{"compound": "MgPd2Sn2", "space_group": "P4/nmm", "method": "PBEsol", "ΔE_f [eV per atom]": -0.35}
{"compound": "NiAg", "space_group": "P6_3/mmc", "method": "LAK", "remark": "doubtful: it includes the strain energy of another functional's geometry", "ΔE_f [eV per atom]": 0.45}
{"compound": "AgCu2Al", "space_group": "P3m1", "method": "PBE+D3", "remark": "doubtful: it includes the strain energy of another functional's geometry", "ΔE_f [eV per atom]": -0.14}
{"compound": "Fe2Co4InSi", "space_group": "R-3m", "method": "SevenNet-0 (machine-learned potential)", "ΔE_f [eV per atom]": -0.20}